{"compound": "gallium nitride", "system": "defect pair of a Li substitutional on Ga and an O substitutional on N, charge 0, spin 1/2, about Cs symmetry, nucleus: Ga with 4 N at 1.92 to 1.96 Å, 1.94 Å from the atom with the most spin, mean of 2 alike", "method": "PBEsol on HSE06 geometries", "⁶⁹Ga quadrupolar coupling constant C_Q [MHz]": 13.4, "spin density integrated over the atom's Voronoi cell [electrons]": -0.002}
{"compound": "monoclinic gallium oxide", "system": "defect pair of a Li substitutional on Ga and interstitial H, charge +1, spin 1, on the Ga site with 4 O at a mean 1.84 Å, about Cs symmetry, nucleus: Ga with 6 O at 1.93 to 2.07 Å, 2.0 Å from the atom with the most spin, mean of 2 alike", "method": "HSE06", "⁶⁹Ga quadrupolar coupling constant C_Q [MHz]": 11.0, "quadrupolar asymmetry parameter η_Q": 0.68, "spin density integrated over the atom's Voronoi cell [electrons]": -0.006, "site-projected net spin of s character (PAW sphere) [electrons]": -0.004, "p-projected spin magnetization within the atom's PAW sphere [electrons]": -0.006}